Task: estimate the DFT-r2SCAN result for ScPtGa (Pnma).
Answer: DOS at the Fermi level 0.43 per eV per atom

Q: What does DFT-r2SCAN give for MnNi6Pt12 (R-3)?
A: The DOS at the Fermi level is 0.93 per eV per atom.

Q: What does r2SCAN+rVV10 give for Bi2AsSe (R-3m)?
A: The DOS at the Fermi level is 0.48 per eV per atom.

Task: estimate the r2SCAN+rVV10 result for AgTe4Se7 (Cm).
Answer: DOS at the Fermi level 0.33 per eV per atom

Q: What does DFT-r2SCAN give for ordered Zr0.5Ti1.5Mo (P4/mmm)?
A: The DOS at the Fermi level is 1.55 per eV per atom.

Q: What does DFT-r2SCAN give for ZrTa6C3S6 (C2/m)?
A: The DOS at the Fermi level is 0.33 per eV per atom.

Task: estimate the DFT-r2SCAN result for Sr2Pt3AuGa4 (P-4m2).
Answer: DOS at the Fermi level 0.46 per eV per atom

Task: estimate the DFT-r2SCAN result for Ca5MgCu2 (Immm).
Answer: DOS at the Fermi level 0.65 per eV per atom

Q: What does DFT-r2SCAN give for BaAgGa2Si (Imm2)?
A: The DOS at the Fermi level is 0.29 per eV per atom.

Task: estimate the DFT-r2SCAN result for Na2Pd3Si (R-3m).
Answer: DOS at the Fermi level 0.38 per eV per atom

Task: estimate the DFT-r2SCAN result for Cr2Rh9Pd (P4/mmm).
Answer: DOS at the Fermi level 0.91 per eV per atom

Task: estimate the DFT-r2SCAN result for Mn3Rh4Ge (I4/mmm).
Answer: DOS at the Fermi level 0.52 per eV per atom

Q: What does r2SCAN+rVV10 give for RbZrP2Se7 (C2)?
A: The DOS at the Fermi level is 0.092 per eV per atom.

Q: What does DFT-r2SCAN give for ordered Ba0.5Ca0.5AuIn (P-3m1)?
A: The DOS at the Fermi level is 0.79 per eV per atom.

Q: What does DFT-r2SCAN give for Pd8Zn2Al (C2/m)?
A: The DOS at the Fermi level is 0.32 per eV per atom.

Q: What does DFT-r2SCAN give for Er2Ru3Si5 (Ibam)?
A: The DOS at the Fermi level is 0.15 per eV per atom.